Relaxed structures from a DFT study of a free-standing 0.79 nm thick (0001) film of Co (P63/mmc); 4 atomic layers, with 9.6 H atoms/nm² adsorbed in an ordered layer on the top face

They can include metastable forms, forms that only their symmetry keeps from distorting, and reference structures, such as a clean host or a free molecule. Many lattices were held, and may come from another functional.

A film (8 Co and 1 H atoms, net moment 12.9 μB), relaxed in PBEsol:
9
Lattice="3.681 2.1252 0 -1.227 2.1252 0 0 0 20.9" pbc="T T F"
Co 2.335 1.504 7.549
Co -0.119 1.504 7.555
Co 1.108 0.795 9.475
Co 2.337 2.921 9.471
Co -0.117 1.503 11.498
Co 2.336 1.504 11.501
Co 1.104 0.794 13.446
Co 2.347 2.927 13.421
H 1.075 2.192 14.39

A film (8 Co and 1 H atoms, net moment 12.8 μB), relaxed in PBEsol:
9
Lattice="3.681 2.1252 0 -1.227 2.1252 0 0 0 20.9" pbc="T T F"
Co -0.041 1.405 7.496
Co 2.414 1.405 7.501
Co 1.19 0.698 9.418
Co 2.415 2.822 9.422
Co -0.039 1.405 11.447
Co 2.415 1.406 11.443
Co 1.2 0.704 13.365
Co 2.412 2.821 13.391
H 3.609 2.095 14.335

A film (8 Co and 1 H atoms, net moment 12.9 μB), relaxed in PBEsol:
9
Lattice="3.681 2.1252 0 -1.227 2.1252 0 0 0 20.9" pbc="T T F"
Co -0.024 1.44 7.479
Co 2.43 1.44 7.477
Co 1.204 0.732 9.406
Co 2.43 2.857 9.396
Co -0.02 1.442 11.423
Co 2.437 1.444 11.426
Co 1.193 0.726 13.347
Co 2.438 2.862 13.375
H 2.466 1.461 14.321
